Computed values

L12 Mn₃Pt (+1.2% uniaxial strain along [110]) was studied in DFT (r2SCAN), where its calculated density equals 9.845 g/cm3, its mean nearest-neighbour distance equals 2.754 Å, its min. Mn–1NN distance equals 2.754 Å, its longest Mn bond length in the first coordination shell equals 2.856 Å and its average transverse strain equals -0.672 %. Within DFT (r2SCAN), MgHgSn₂AsP₃ (P1) is found to have a calculated density of 5.055 g/cm3, a mean nearest-neighbour distance of 2.543 Å, a length of lattice vector a of 5.939 Å, a b-axis length of 5.981 Å, a length of lattice vector c of 7.179 Å and an avg. distance from As to its 4 NNs of 2.625 Å.